First-principles data

interstitial F in amorphous In-Ga-Zn oxide (In:Ga:Zn = 1:2:1), at a site where it rests at charge -1 as a fluoride ion, with F bonded to Zn at 2.04 Å, Ga at 2.05 Å, Fermi level at the conduction band minimum, against ½F2 by HSE06 (remark: a learned potential made the glass; not checked against measurements; one site in one model) => ΔE_f (charge -1) -3.28 eV
chain-C6 adsorbed on Rh(111), chain-C6: a chain of bare carbon atoms by optB88-vdW//rev-vdW-DF2 (remark: the same calculation in rev-vdW-DF2 missed its lab check) => reaction energy of formation from gaseous CH4 and gaseous H2 10.23 eV
RuO adsorbed on C-precovered Ru(0001) with 3.9 C atoms per nm², lateral cell area: 1.02 nm² by optB88-vdW//rev-vdW-DF2 (remark: the same calculation in rev-vdW-DF2 missed its lab check on clean surfaces; the search may have missed a lower arrangement of the layer) => formation energy (reference species: Ru(s), H2O(g), H2(g)) 1.09 eV, adsorption energy penalty vs. the clean surface (positive = weaker binding) 0.00 eV
SiHCl on Si-terminated TiSi(210) (b < c < a setting) by r2SCAN+rVV10//rev-vdW-DF2 (remark: the same calculation in rev-vdW-DF2 missed its lab check) => formation energy relative to SiH4(g), HCl(g) and H2(g) -1.57 eV
fluorine interstitial (F_i) in amorphous In-Zn oxide with In:Zn = 2:1, site occupied as fluoride at defect charge -1, Zn cations 2.01, 2.08 and 2.29 Å from F, electron chemical potential at the CBM, ½F2 reference state by HSE06 (relaxed in HSE06) (remark: a learned potential made the glass; not checked against measurements; one site in one model) => ΔE_f (charge -1) -2.72 eV
SiBr2I adsorbed on the Si-terminated NbSi2(10-12) surface by RPBE//rev-vdW-DF2 (remark: the same calculation in rev-vdW-DF2 missed its lab check) => E_form using HBr, SiH4, HI and H2 gases as references -2.26 eV
interstitial H in amorphous In-Ga-Zn oxide (In:Ga:Zn = 2:1:3), mean over 5 sites with 3 Zn around the hydroxyl's O, Fermi level at the conduction band minimum, against ½H2 by HSE06 (remark: a learned potential made the glass; not checked against measurements) => ΔE_f (charge +1) -0.91 eV
chlorine-on-oxygen substitutional defect in InGaZnO4 (amorphous, 3 K/ps cooling), O site, d(Ga–O) = 1.89, 1.89, 1.92 Å in the defect-free cell, E_F = E_CBM, chemical potentials from ½Cl2 and ½O2 by DD-PBE0 (remark: a learned potential made the glass; not checked against measurements; one site in one model; includes a lasting rearrangement of the glass) => ΔE_f (charge +1) 1.97 eV, ΔE_f (charge -1) 2.76 eV
CCCC/CoSi(100) with mixed Co/Si termination by rev-vdW-DF2 (remark: this method missed its lab check) => reaction energy of formation from gaseous CH4 and gaseous H2 8.05 eV
F dopant at the O site of amorphous In-Ga-O with cation ratio In:Ga = 1:2, O site, d(Ga–O) = 1.86, 1.87, 2.06 Å in the defect-free cell, E_F = E_CBM, chemical potentials from ½F2 and ½O2 by DD-PBE0 (remark: a learned potential made the glass; not checked against measurements; one site in one model) => ΔE_f (charge +1) -0.28 eV
F_O defect in a-In-Ga-Zn-O with a cation ratio of In:Ga:Zn = 3:1:1, E_F at CBM, vs. ½F2 and ½O2, original O-site coordination: 1 Ga (1.83 Å) + 2 In (2.07, 2.20 Å) by r2SCAN (remark: a learned potential made the glass; not checked against measurements; one site in one model; includes a lasting rearrangement of the glass) => ΔE_f (charge -1) 1.70 eV
titanium adatom on the aluminum-terminated Al3Ti(110) surface by optB88-vdW//rev-vdW-DF2 (remark: the same calculation in rev-vdW-DF2 missed its lab check) => ΔE_f (reference: Ti(s)) 0.79 eV
an interstitial N2 molecule in amorphous In-Zn oxide (In:Zn = 5:1), at a site beside a void where it rests at charge 0 as an N2 molecule, with N bonded to no metal, and N bonded to no metal, Fermi level at the conduction band minimum, against N2 gas by r2SCAN (remark: a learned potential made the glass; not checked against measurements; without dispersion; one site in one model) => ΔE_f (charge 0) 0.40 eV
Ti(NH3)Cl2 adsorbed on N/Ti-terminated TiN(100) by r2SCAN+rVV10//rev-vdW-DF2 (remark: the same calculation in rev-vdW-DF2 missed its lab check) => formation energy ΔE_f with respect to solid titanium and gaseous HCl, NH3 and H2 -5.14 eV
SiCl2F adsorbed at the Ru/Si-terminated (110) face of CsCl-type RuSi by rev-vdW-DF2 (remark: this method missed its lab check) => E_form using HF, SiH4, HCl and H2 gases as references -4.26 eV
peroxide center from intrinsic hole trapping (q = +2) in amorphous indium-gallium-zinc oxide with a metal atom ratio of 1:1:4, localized within a few Å of a VBM O site, initial d(O–Zn) = 1.87, 1.94, 1.96 Å, E_F = E_CBM, vs. the pristine film by r2SCAN (remark: a learned potential made the glass; not checked against measurements, and a related check on crystals missed; one site in one model) => ΔE_f (charge +2) 2.42 eV
F dopant at the O site of amorphous In-Zn-O with cation ratio In:Zn = 1:5, n-type limit (E_F at the CBM), ½F2 and ½O2 reservoirs, O site with pre-defect bonds to Zn of 1.94, 1.94, 1.96 and 1.96 Å by DD-PBE0 (remark: a learned potential made the glass; not checked against measurements; one site in one model; includes a lasting rearrangement of the glass) => ΔE_f (charge +1) -0.49 eV, ΔE_f (charge -1) 0.29 eV
H_i defect in amorphous In-Ga-Zn oxide, cation ratio In:Ga:Zn = 5:1:6, mean over sites, E_F = E_c, versus ½H2 by HSE06 (relaxed in HSE06) (remark: a learned potential made the glass; not checked against measurements; some of its traps are shallow in r2SCAN, and may ionise in a larger cell) => ΔE_f (charge -1) 0.64 eV
interstitial fluorine in amorphous Ga2O3, site where it relaxes to a fluoride ion in charge state -1, F coordinated to two Ga atoms at 1.92 and 2.12 Å, E_F at the CBM, relative to ½F2 by DD-PBE0 (remark: a learned potential made the glass; not checked against measurements; one site in one model) => ΔE_f (charge -1) -4.32 eV
near-interface H_i at the GaN(0001)/Al2O3 interface, 5.1 Å into the GaN from interface 2, the N face, (000-1), of GaN against Al2O3, bonded to 1 N at charge +1, bonded to 3 Ga at charge -1, Fermi level at the VBM of GaN, against H2 molecules by r2SCAN (remark: one site in one model; not checked against measurements) => ΔE_f, charge state +1 -0.19 eV, ΔE_f, charge state 0 2.90 eV, ΔE_f, charge state -1 4.31 eV
SiHCH3 adspecies on the Si termination of tetragonal MoSi2(112) by RPBE//rev-vdW-DF2 (remark: the same calculation in rev-vdW-DF2 missed its lab check) => formation energy relative to CH4(g), SiH4(g) and H2(g) 0.17 eV
N on O's site in amorphous In-Ga-Zn oxide (In:Ga:Zn = 2:3:1), at an O site originally bonded to Ga at 1.94 Å, Ga at 2.06 Å, In at 2.23 Å, In at 2.37 Å, Fermi level at the conduction band minimum, against ½N2 and ½O2 by DD-PBE0 (remark: a learned potential made the glass; not checked against measurements, and a related check on crystals missed; one site in one model) => ΔE_f (charge +1) 5.46 eV, ΔE_f (charge -1) 3.08 eV
amorphous In2O3 with one O atom replaced by N, n-type limit (E_F at the CBM), ½N2 and ½O2 reservoirs, O site with pre-defect bonds to In of 2.15, 2.17, 2.20 and 2.33 Å by HSE06 (remark: a learned potential made the glass; not checked against measurements, and a related check on crystals missed; a single hole may be bound too weakly; one site in one model) => ΔE_f (charge 0) 4.60 eV
interstitial H near the a-Al2O3/a-In3GaZn2O8 interface, distance to interface 2 = 0.2 Å, in a-Al2O3, CN(O) = 1 at q = +1, CN(Ga) = 1 at q = -1, E_F - E_VBM(a-In3GaZn2O8) = 0, μ referenced to H2 molecules by HISS (remark: one site in one model; not checked against measurements) => ΔE_f, charge state +1 -3.88 eV, ΔE_f, charge state -1 4.19 eV